DFT-r2SCAN gives Si substituting for Ga (site 1 of 2) in Ga3AlAs4 [P-4m2] (8.33% Si) an a-axis lattice constant of 4.031 Å, a lattice parameter c of 11.24 Å, a doped-site bond distance d_avg, averaged over the 4 nearest neighbours of 2.400 Å and a relative variation of the volume per atom of 0.243 %.

DFT-r2SCAN gives hexagonal Fe6GaGe [No. 187] a D(E) averaged from about 0.4 eV below to about 0.4 eV above EF of 0.584 states/eV per atom, a spin polarization near the Fermi level of -36.01 % and a maximum local spin moment of 2.664 Bohr magnetons.

DFT-r2SCAN gives a vanadium-on-Ti substitution in tetragonal Sc2TiInO [No. 123] (on 1 of 6 sublattice sites) an a-axis lattice constant of 4.491 Å, a lattice parameter c of 4.138 Å, a doped-site bond distance d_avg, averaged over the 2 nearest neighbours of 2.095 Å and a relative variation of the volume per atom of -0.178 %.

MACE-MPA-0 (machine-learned potential) gives InGeGaTe3 [P3m1] a mean atomic volume of 28.1 Å³/atom.

rVV10 predicts that an isolated sheet of orthorhombic cuprous telluride (Cu2Te) [No. 63] (layer number N = 1) (remark: doubtful) has a cleaving energy of 0.70 J/m².

r2SCAN+SOC predicts that P substituting for B in Sc2Rh5AlB2 [P4/mbm] (1 in 8) has a substitution energy of -0.17 eV.

DFT-PBEsol gives a slab model of the (110) surface of AuBi (~10 Å thick, outermost Au replaced by Ag) an average nearest-neighbor distance of 2.851 Å, a z_max − z_min of the atomic positions of 8.234 Å and a shortest interatomic distance between a substituted site and the remainder of the film of 2.921 Å.

DFT-PBEsol predicts that triclinic ordered Sn3SbTe0.5Se1.5 [No. 2] has a D(E) averaged from about 0.4 eV below to about 0.4 eV above EF of 0.488 states/eV per atom.

r2SCAN+SOC predicts that rhombohedral HfZr2Ti4N7 [No. 160] (remark: doubtful: it includes the strain energy of another functional's geometry) has a ΔHf of -1.90 eV/atom.

DFT (LDA) predicts that an As-on-Se substitution (As_Se) in a sheet of HgTeSe2 (on 1 of 24 sublattice sites) has a net spin magnetisation per cell of 0.987 Bohr magnetons and a maximum local spin moment of 0.178 Bohr magnetons.

r2SCAN+rVV10 gives Pd substituting for Se (site 3 of 3) in HfSe3 [P21/m] (1 in 24) a computed largest eigenvalue gap in the neighborhood of the Fermi level of 0.508 eV and a computed HOMO-LUMO gap of 0.508 eV. In experiments on undoped HfSe3 (ZrSe3 type, P21/m), the optical gap is 1.02 eV (diffuse reflectance spectroscopy).

DFT-PBEsol gives monoclinic LaY2Ni4Zn2 [No. 12] a D(E) averaged from about 0.2 eV below to about 0.2 eV above EF of 0.708 states/eV per atom, an isotropic shear modulus μ (Hill approximation) of 33.92 GPa, an E_VRH of 91.24 GPa, a Poisson's ratio (Voigt–Reuss–Hill average) of 0.345, an aggregate compressional wave velocity VP of 4.475 km s⁻¹ and a polycrystalline shear wave velocity of 2.178 km s⁻¹.

DFT-HSE06 gives the neutral Ti vacancy (V_Ti) (site 4 of 4) in rhombohedral Ti4WAl2C3 [No. 160] (40-atom supercell, referenced to the pure elements) (remark: doubtful: it includes the strain energy of another functional's geometry) a formation enthalpy of 5.72 eV.

DFT (LDA) gives the (11-20) rhombohedral Fe6Co surface [No. 148] (5.2-Å-thick slab) a D(E) averaged from about 0.2 eV below to about 0.2 eV above EF of 1.200 states/eV per atom, a spin polarization near the Fermi level of -47.86 % and a maximum local spin moment of 2.867 Bohr magnetons.

DFT-r2SCAN predicts that neutral antisite Ni on the Sc sublattice (Ni_Sc) (10-fold site) in rhombohedral Sc2Ni2BiSb [No. 160] (simulation box of 24 atoms) has an average outward displacement of the defect's nearest neighbors of -0.015 Å and a maximum host-atom displacement of 0.113 Å.

PET-OMat-S (machine-learned potential) gives NaHgPS4 [I-4] a frequency of the lowest Γ-point optical mode (negative values denote imaginary frequencies) of 21.82 cm-1.

OFR2 predicts that trigonal dihafnium nitride (Hf2N) [No. 164] (remark: doubtful: it includes the strain energy of another functional's geometry) has a ΔHf of -1.42 eV/atom.

DFT-PBEsol predicts that a Ge-on-P substitution (Ge_P) in orthorhombic NaHgPO4 [No. 63] (on 1 of 4 sublattice sites) has a computed largest eigenvalue gap in the neighborhood of the Fermi level of 1.648 eV and a computed HOMO-LUMO gap of 0.000 eV.

DFT-PBEsol gives the (001) surface of Au3CuIn [P21/c] (16.6 Å film) (remark: doubtful) a D(E) averaged from about 0.2 eV below to about 0.2 eV above EF of 0.311 states/eV per atom.

DFT-r2SCAN predicts that a N-on-O substitution (N_O) in rhombohedral Sc3InO [No. 166] (on 1 of 7 sublattice sites) has a substitution energy of 1.60 eV.

PBEsol+DMFT gives orthorhombic cobalt(II) chromate (CoCrO4) [No. 63] a computed band-gap energy of 0.00 eV.

HISS gives the (010) orthorhombic ordered Sc0.5In0.5N surface [No. 26] (18.3-Å-thick slab) a VBM depth below vacuum of 6.04 eV.

DFT-PBEsol gives the (10-10) trigonal ordered Sn0.25Si0.25Ge0.5 surface [No. 164] (d_slab = 3.6 Å, hydrogen termination) an electron affinity χ of 3.61 eV.

DFT-r2SCAN gives the (010) orthorhombic Pt5Sn surface [No. 65] (11.9-Å-thick slab) a WF of 5.43 eV.

DFT-HSE06 predicts that hexagonal IrB3 [No. 194] has a D(E) averaged from about 0.4 eV below to about 0.4 eV above EF of 0.312 states/eV per atom.

MS-PBEl gives the (110) monoclinic AuSn4Sb surface [No. 15] (11.4-Å-thick slab) (remark: doubtful: it includes the strain energy of another functional's geometry) a surface energy per unit area of 0.31 J/m².

DFT-HSE06 gives monoclinic tin ditelluride (SnTe2) [No. 12] a D(E) averaged from about 0.4 eV below to about 0.4 eV above EF of 0.502 states/eV per atom.

DFT-r2SCAN predicts that the (110) cubic Y2RuNi surface [No. 225] (4.7-Å-thick slab) has a surface energy per unit area of 1.28 J/m².

DFT-r2SCAN predicts that a neutral Ir vacancy in IrPtCuAl [F-43m] (32-atom cell, from the pure elements) has a formation enthalpy of 0.55 eV.

rev-vdW-DF2 predicts that a Si-on-S substitution (Si_S) (site 7 of 7) in monoclinic Ag4CdGe2S7 [No. 9] (on 1 of 14 sublattice sites) has a computed largest eigenvalue gap in the neighborhood of the Fermi level of 0.643 eV and a computed HOMO-LUMO gap of 0.643 eV.

DFT-PBEsol gives the (010) monoclinic Cu2CdSiS3Se surface [No. 8] (15.5-Å-thick slab) a VBM depth below vacuum of 5.57 eV.

DFT (LDA) gives neutral antisite Ca on the In sublattice (Ca_In) in cubic CaCu4In [No. 216] (simulation box of 24 atoms) a D(E) averaged from about 0.4 eV below to about 0.4 eV above EF of 0.379 states/eV per atom.